First-principles data

molybdenum (100) (clean starting surface, added sulfur coverage 1.3 nm⁻²), recoil ejection of S from the surface, kick along the outward normal to the S atom, which has 5 S-Mo bonds to the surface and is outermost, 0.79 nm² cell at 0 K by r²SCAN => average S-Mo bond length to the surface before the kick 2.61 Å, Bader partial charge on the recoil sulfur atom before it is kicked -0.93 e, average QTAIM charge of the Mo atoms directly bonded to it before the impulse 0.14 e